At the AM05 level, Sr$_{2}$AgBi (P4/mmm) (starting from P4/mmm structure 2) (remark: doubtful: it includes the strain energy of another functional's geometry) shows an energy relative to the P4/mmm (form 1) structure of -47.08 meV/atom.

According to RPA@r2SCAN, double perovskite Sr$_{2}$AlTaO$_{6}$ has an energy relative to the P4/mmm (form 1) structure of -49.03 meV/atom.